First-principles data

crystal & symmetry & system & functional & remark & total magnetic moment per atom [μ_B/atom] \\
\hline
orthorhombic CoPt$_2$Ni & Pmm2, orthorhombic & - & HSEsol & doubtful: the cells may be in different spin or electronic states, so their differences needn't come from the stated change & 0.96 \\
Ho2CF2 & - & (11-20) film, about 7 Å thick & PBEsol & - & 1.60 \\